Calculated properties

1. α-WSi2, -2.25% biaxial strain parallel to (100): DFT-PBE lowest zone-center optical phonon frequency (negative if imaginary) 264.6 1/cm
2. Ta3Ge2Si4 [Fmm2]: MACE-MPA-0 (machine-learned potential) lowest zone-center optical phonon frequency (negative if imaginary) 91.55 1/cm